crystal; symmetry; method; plasma energy ħω_p [eV]; rms electron speed at EF [×10⁶ m/s]; Allen–Dynes logarithmically averaged phonon energy [meV]; root-mean-square phonon energy ħω_2 weighted by electron–phonon coupling [meV]; λ⟨ω²⟩ [meV²]; energy below which phonons contribute 50% of the EPC constant λ [meV]
Sc3SnB; Pm-3m; PBEsol + SOC; 1.6; 0.26; 27; 39; 240; 21